Simulation summary

Q: What does PET-OMAD, quasi-harmonic to first order (on a structure that the potential relaxed and DFT didn't) give for Al3Mg (space group No. 221)?
A: The direction-averaged linear CTE at 300 K (MLIP) is 32.1 ×10⁻⁶ K⁻¹, the Grüneisen γ (300 K, ML potential) is 2.54, the axial thermal expansivity along a at T = 300 K using a machine-learned force field is 32.1 ×10⁻⁶ K⁻¹, the α_b (300 K, MLIP) is 32.1 ×10⁻⁶ K⁻¹ and the linear thermal expansion coefficient α_c at 300 K calculated with a machine learning interatomic potential is 32.1 ×10⁻⁶ K⁻¹.